First-principles data

half-Heusler ZrPdSn by GLLB-SC -> hole conductivity effective mass (directional harmonic mean) 0.552 m_e